First-principles data

Calculations on Se-doped GaAlAs2 (P-4m2, 3.12% of As sites substituted, 6.8×10²⁰ cm⁻³) (non-SOC calculation, ordered alloy host at its undoped r2SCAN lattice constants, periodic neutral impurity array) with TASK on r2SCAN geometries (remark: not checked against measurements) yield a Fermi level relative to the conduction band minimum in the rigid-band model of the undoped host with the same number of electrons of 0.464 eV and an electronic density of states at EF from the undoped band structure, rigidly filled with the same number of conduction electrons of 4.3e+21 per eV per cm³. Calculations on O-substituted InN (P63mc, N-site dopant fraction 6.25%, dopant concentration 2.0×10²¹ cm⁻³) (periodic neutral impurities, r2SCAN lattice of the undoped host, spin-orbit coupling neglected) with TASK on r2SCAN geometries (remark: not checked against measurements) yield a Fermi level relative to the conduction band minimum in the rigid-band model of the undoped host with the same number of electrons of 2.061 eV and an electronic density of states at EF from the undoped band structure, rigidly filled with the same number of conduction electrons of 2.7e+21 per eV per cm³. With r²SCAN, we obtain for Zn2SnO4 (P4122) with 3.12% H substitution for O (1.5×10²¹ cm⁻³) (periodic array of neutral dopants, site beside 3 Zn and 1 Sn, at the undoped r2SCAN lattice, site symmetry 1, no SOC) (remark: not checked against measurements) an EF relative to the CB edge (undoped host, equal number of excess electrons, jellium countercharge) of 1.388 eV. With TASK on r2SCAN geometries, we obtain for α-Ga2O3 (R-3c) with F on 1.04% of the O sites (6.5×10²⁰ cm⁻³) (periodic array of neutral dopants, at the undoped r2SCAN lattice, no spin-orbit coupling) (remark: not checked against measurements) a Fermi level relative to the conduction band minimum in the rigid-band model of the undoped host with the same number of electrons of 0.822 eV and an electronic density of states at EF from the undoped band structure, rigidly filled with the same number of conduction electrons of 1.4e+21 per eV per cm³. Calculations on InN in the P63mc structure containing 8.9×10²⁰ tellurium impurities per cubic centimeter on 2.78% of the nitrogen lattice positions (periodic neutral impurities, r2SCAN lattice of the undoped host, spin-orbit coupling neglected) with HSE06 on r2SCAN geometries (remark: not checked against measurements) yield a Fermi level relative to the conduction band minimum in the rigid-band model of the undoped host with the same number of electrons of 1.563 eV and an electronic density of states at EF from the undoped band structure, rigidly filled with the same number of conduction electrons of 1.5e+21 per eV per cm³. With LAK on r2SCAN+rVV10 geometries, we obtain for P3̅m1 HfS2 with Cl at 1.7×10²¹ cm⁻³ on 5.56% of S sites (non-SOC calculation, bulk layered phase, ordered array of charge-neutral dopants, undoped lattice constants from r2SCAN+rVV10) (remark: not checked against measurements) an EF relative to the CB edge (undoped host, equal number of excess electrons, jellium countercharge) of 0.179 eV. Calculations on InGaZnO4 (R3m) with Y on 6.25% of the Zn sites (7.7×10²⁰ cm⁻³) (crystal with Ga and Zn in separate layers, periodic array of neutral dopants, at the undoped r2SCAN lattice, no spin-orbit coupling) with r²SCAN (remark: not checked against measurements) yield a Fermi level position above the CBM of 0.983 eV. Calculations on In2O3 (Ia-3) with Sb on 1.56% of the In sites (4.8×10²⁰ cm⁻³) (periodic array of neutral dopants, site beside 6 O, at the undoped r2SCAN lattice, no spin-orbit coupling) with r²SCAN (remark: not checked against measurements; the Fermi level is uncertain) yield a Fermi level position above the CBM of 1.188 eV. Calculations on orthorhombic MgZnO2 (Pmc2₁) doped with Si at 3.12% of the Zn sites, i.e. 6.6×10²⁰ Si per cm³ (non-SOC calculation, ordered alloy host at its undoped r2SCAN lattice constants, periodic neutral impurity array) with r²SCAN (remark: not checked against measurements) yield an EF relative to the CB edge (undoped host, equal number of excess electrons, jellium countercharge) of 1.101 eV. Calculations on cubic SrTiO3 (Pm-3m) with Ta on 6.25% of the Ti sites (1.0×10²¹ cm⁻³) (periodic array of neutral dopants, at the undoped r2SCAN lattice, no spin-orbit coupling) with HSE06 on r2SCAN geometries (remark: not checked against measurements; forms that distort the whole host were lower) yield an EF relative to the CB edge (undoped host, equal number of excess electrons, jellium countercharge) of 0.178 eV. Calculations on wurtzite CdSe (P63mc) with Ga on 2.78% of the Cd sites (4.9×10²⁰ cm⁻³) (periodic array of neutral dopants, at the undoped r2SCAN+rVV10 lattice, no spin-orbit coupling) with HSE06 on r2SCAN geometries (remark: not checked against measurements) yield a Fermi level relative to the conduction band minimum in the rigid-band model of the undoped host with the same number of electrons of 1.107 eV and an electronic density of states at EF from the undoped band structure, rigidly filled with the same number of conduction electrons of 1e+21 per eV per cm³. Calculations on MgZnO2 (Pmc2₁) with 6.25% Nb substitution for Zn (1.3×10²¹ cm⁻³) (non-SOC calculation, ordered alloy host at its undoped r2SCAN lattice constants, periodic neutral impurity array) with LAK on r2SCAN geometries (remark: not checked against measurements) yield an EF relative to the CB edge (undoped host, equal number of excess electrons, jellium countercharge) of 1.086 eV.